We ran r²SCAN's bands fitted to HSE06's (without spin-orbit coupling) on NaBeSb in P63/mmc (temperature: 900, bands: hse06, carriers: holes, doping: 19) and found that its HSE06 band gap of the band structure used is 1.49 eV.
We ran r²SCAN's bands fitted to HSE06's (without spin-orbit coupling) on Sr3AsP2 in P-62m (temperature: 600, bands: hse06, carriers: holes, doping: 19) and found that its HSE06 band gap of the band structure used is 1.07 eV.
When ScAlCO in P63mc (temperature: 300, bands: hse06, carriers: electrons, doping: 19) is calculated with r²SCAN's bands fitted to HSE06's (without spin-orbit coupling), the HSE06 band gap of the band structure used is 2.18 eV.
We ran r²SCAN's bands fitted to HSE06's (without spin-orbit coupling) on ZnBeO2 in I-42d (temperature: 300, bands: hse06, carriers: electrons, doping: 19) and found that its HSE06 band gap of the band structure used is 4.60 eV.